First-principles data

With LDA (VWN), we obtain for Ag₉InSn₂ (space group P6̄m2, #187) (+3% biaxial strain in the (0001) plane) a theoretical band gap of 0.00 eV.
Calculations on Rb2TiBrCl5 (space group I4mm) (+2.25% uniaxial strain along [110]) with LDA yield a theoretical band gap of 1.72 eV.
Calculations on Sr₂La₂ZnW₂O₁₂ (space group R3̄m, #166) with HSE06 yield a theoretical band gap of 4.38 eV.
With r²SCAN, we obtain for AcLaTl₂Te₃Se (space group C2/m, #12) a theoretical band gap of 1.62 eV.
Calculations on Mn₂Au₅ (space group C2/m, #12) (spins ferromagnetic) with TPSS yield a theoretical band gap of 0.00 eV.
Calculations on C₄N₄O₄Ge (space group P2₁/c, #14) (on the lattice of C4N4O4Si) with HSE06+D3(BJ) yield a theoretical band gap of 6.85 eV.
Calculations on MnFe4Pt3 (space group Pm) with BLYP yield a theoretical band gap of 0.00 eV.
With HSE06+D3, we obtain for Pt5S8Se2 (space group P-3m1) (+1% uniaxial strain along [1-100]) a theoretical band gap of 1.05 eV.